Computed values

Ti2Mn3Al (P63/mmc), (0001) surface; DFT (r2SCAN); surface energy γ: 2.3 J m⁻²
(001)-oriented KBaAuTe surface (P4/nmm, no. 129); DFT (r2SCAN); surface energy γ: 0.3 J m⁻²
Cs2NiAs2 (Cmcm), (100) surface, no spin; DFT (r2SCAN); surface energy γ: 0.3 J m⁻²
SrCu2O2 (I41/amd), (100) surface; DFT (r2SCAN) (remark: may be polar); surface energy γ: 1.0 J m⁻²
(102)-oriented ordered Mg0.5Zn0.5S surface (I-42d, no. 122); DFT (r2SCAN); surface energy γ: 0.6 J m⁻²
(130)-oriented CaNbV2N5 surface (Cmcm, no. 63); DFT (r2SCAN); surface energy γ: 1.0 J m⁻²
(10-11)-oriented Cs35Au36 surface (P-6m2, no. 187); DFT (r2SCAN); surface energy γ: 0.3 J m⁻²
(110)-oriented Cu3O4 surface (P21/c, no. 14); DFT (r2SCAN); surface energy γ: 1.0 J m⁻²
ScFe (I4/mcm), (105) surface; DFT (PBEsol); surface energy γ: 1.6 J m⁻²
(201)-oriented Li2LaV2O6 surface (P4/mmm, no. 123); DFT (r2SCAN); surface energy γ: 1.1 J m⁻²
(101)-oriented CdAs surface (Pbca, no. 61); DFT (r2SCAN) (remark: perhaps lowered by a distortion); surface energy γ: 0.5 J m⁻²
(10-11)-oriented Al4TiO8 surface (R-3m, no. 166); DFT (r2SCAN) (remark: may be polar); surface energy γ: 2.0 J m⁻²
Ni2FeSbO6 (R3), (10-14) surface; DFT (r2SCAN) (remark: may be polar); surface energy γ: 1.5 J m⁻²
TiNb2O6 (P321), (12-31) surface; DFT (r2SCAN); surface energy γ: 1.1 J m⁻²
(110)-oriented τ-boride Ti3Co20B6 surface; DFT (r2SCAN); surface energy γ: 2.8 J m⁻²
HfSn (P213), (201) surface; DFT (PBEsol); surface energy γ: 1.3 J m⁻²
(131)-oriented orthorhombic Mn2B surface; DFT (r2SCAN); surface energy γ: 2.7 J m⁻²
(110)-oriented MgZr3O4N2 surface (P1, no. 1); DFT (r2SCAN); surface energy γ: 1.5 J m⁻²
(310)-oriented Fe3Al surface (Pm-3n, no. 223); DFT (r2SCAN); surface energy γ: 2.2 J m⁻²
(11-20)-oriented Zr3Ti3Cr6Ge5Si surface (P-62m, no. 189); DFT (r2SCAN); surface energy γ: 2.0 J m⁻²
(110)-oriented NaCo9Si4 surface (I4/mcm, no. 140); DFT (r2SCAN); surface energy γ: 1.9 J m⁻²
(110)-oriented MoMn surface (Fd-3m, no. 227); DFT (PBEsol); surface energy γ: 3.0 J m⁻²
(110)-oriented SrMn2ScAsO3 surface (I4mm, no. 107); DFT (r2SCAN); surface energy γ: 1.1 J m⁻²
(02-21)-oriented Hg3Cd4Te6I2 surface (P3m1, no. 156); r2SCAN+rVV10 (remark: perhaps lowered by a distortion); surface energy γ: 0.3 J m⁻²
Ta2CoB2 (Immm), (011) surface; DFT (r2SCAN); surface energy γ: 3.5 J m⁻²
ScRhW3O12 (R-3), (11-26) surface; DFT (r2SCAN); surface energy γ: 0.7 J m⁻²
(101)-oriented MnFe2Pd surface (Immm, no. 71); DFT (r2SCAN); surface energy γ: 2.0 J m⁻²
(100)-oriented TaNb2N5 surface (Cmc21, no. 36); DFT (r2SCAN); surface energy γ: 1.3 J m⁻²
Na2YbMgS3 (Pnma), (101) surface; DFT (r2SCAN); surface energy γ: 0.8 J m⁻²
(10-11)-oriented HfNbMn4 surface (P63mc, no. 186); DFT (PBEsol); surface energy γ: 3.2 J m⁻²
(210)-oriented Heusler Fe2VGa surface; DFT (r2SCAN); surface energy γ: 2.4 J m⁻²
LuFeSi2 (Cmcm), (061) surface; DFT (r2SCAN); surface energy γ: 1.2 J m⁻²